Simulation summary

crystal & case & method & remark & oxygen K-edge photoabsorption onset (defined by σ reaching 0.25 Mb) [eV] & O K-edge XAS intensity-weighted average energy (IWAE, 528–548 eV) [eV] & position of the only O K-edge absorption peak [eV] \\
\hline
amorphous Ga-Zn mixed oxide with a molar Ga-to-Zn ratio of 1:5 & O atom (of a hydroxyl; neighbours Zn at 1.94 Å (which has 4 O), Zn at 2.05 Å (4 O), Zn at 2.07 Å (4 O); H at 1.003 Å; 1.0 Å from the defect) at interstitial H (charge +1; as a hydroxyl; nearest metals Zn at 2.4 Å, Zn at 2.4 Å, Zn at 2.6 Å, Zn at 2.8 Å and Zn at 2.8 Å), spectral broadening 1 eV, measured ZnO peak used as the energy calibration standard & LAK with a full core hole on r2SCAN geometries & such values missed their lab check; a learned potential made the glass; includes a lasting rearrangement of the glass & 533.85 & 539.51 & 539.2 \\